Simulation summary

- PdNi2Sn4 (space group R-3m), (10-11) surface, 10.6 Å film: hybrid DFT (HSE06) (remark: doubtful: it includes the strain energy of another functional's geometry) surface energy 0.96 J/m²
- C₂Ge₃Si₄Sn (100) surface (space group Imm2, #44), thickness t = 3.5 Å: DFT (r2SCAN) surface energy 0.80 J/m²
- PdSe₆Zr₂ (100) surface (space group C2/m, #12), thickness t = 9.9 Å: BEEF-vdW (remark: doubtful: it includes the strain energy of another functional's geometry) surface energy 0.47 J/m²
- Cl₆CsI (11-20) surface (space group R-3m, #166), thickness t = 20.0 Å: hybrid DFT (HSE06) surface energy 0.02 J/m²
- As₃Ga₃InP (11-20) surface (space group R3m, #160), thickness t = 6.1 Å: PET-MAD-S 1.6+D3(BJ) (machine-learned potential) surface energy 0.82 J/m²
- Ag₂CdGeS₄ (100) surface (space group I-42m, #121), thickness t = 8.4 Å: DFT (r2SCAN) surface energy 0.76 J/m²
- Sc3Au2Cu (space group P4/mmm), (101) surface, 9.4 Å film: MACE-MPA-0 (machine-learned potential) surface energy 1.33 J/m²
- HLaS₂ (010) surface (space group P2₁/m, #11), thickness t = 13.2 Å: HSEsol (remark: doubtful: it includes the strain energy of another functional's geometry) surface energy 0.56 J/m²